Computed values

At the r²SCAN+rVV10 shifted to the HSE06 gap level, Cs3Sn2Br5Cl2 (I4/mmm) shows a theoretical energy difference ΔE (absorption onset minus band gap) of 0.00 eV, a direct optical absorption onset E_onset at 10 μm⁻¹ of 2.07 eV, an α at 589 nm (direct transitions only) of 12 per μm and an ideal PCE at 0.5 μm absorber thickness (direct transitions only) of 33.0 %.
At the r²SCAN level, Ni5Pd4 (I4/mmm) shows a 3d-projected electron count per Ni site in the occupied bands of 8.7, an occupied Ni 3d band centre relative to E_F of -2.15 eV, a 4d-projected electron count per Pd site in the occupied bands of 9.3 and an occupied Pd 4d band centre relative to E_F of -3.22 eV.
At the r²SCAN level, tetragonal Al4AuCu15 (P4/mmm) shows a reflectance (λ = 450 nm) of 48 %, a reflectance (λ = 550 nm) of 60 %, a reflectance (λ = 633 nm) of 85 % and a reflectance (λ = 650 nm) of 87 %.
At the r²SCAN level, tetragonal Rh3MnTi4 (P4/mmm) shows an E_form of -0.67 eV atom⁻¹.
According to r²SCAN, monoclinic K3Sb2N2O6F7 (C2/m) has a r2SCAN band gap without spin-orbit coupling of 3.63 eV.
According to r²SCAN, hexagonal Rb2Si4O9 (P63/m) has an average volume of rubidium atoms by Bader partitioning of 23.1 Å3, an average volume of silicon atoms by Bader partitioning of 2.7 Å3 and an average volume of oxygen atoms by Bader partitioning of 14.6 Å3.
At the HSE06 level, Y2HfO5 (P21/c) shows a theoretical electronic band gap of 5.75 eV.
According to HSE06, trigonal MnAc6Si2S14 (P3) has a theoretical E_g^dir of 2.76 eV and a theoretical E_g (with SOC) of 2.72 eV.
At the r²SCAN+U+rVV10 level, monoclinic Al2CoCl8 (C2/c) shows an E_form of -1.55 eV atom⁻¹.
According to r²SCAN, orthorhombic SnGaAg (Imm2) has a plasma frequency ω_p of 5.69 eV, an rms band velocity at the Fermi level of 9.83 ×10⁵ m/s, a figure of merit ρ_0λ of 16.0 ×10⁻¹⁶ Ω m², a plasma frequency along the direction where it is lowest of 5.24 eV, an ω_p,max of 6.38 eV and a resistivity–mean free path product along the best axis of 13.6 ×10⁻¹⁶ Ω m².
At the r²SCAN level, tetragonal Zn4Ni9Sr (I4/mcm) shows an E_form of -0.17 eV atom⁻¹.
At the r²SCAN level, CaAu2SnGe (P4/nmm) shows a hyperbolic spectral bandwidth Δ(ħω) of 0.00 eV and an average interband ε₂ between 800 and 2500 nm of 23.